Computed values

According to rVV10, rhombohedral MgNiO3 (space group R-3) (remark: doubtful) has a mean electron effective mass of 4.69 electron masses.
According to HSE12, the (001) surface of La4Zn2O (space group I4/mmm) (14.6 Å film) has a work function of 2.11 eV.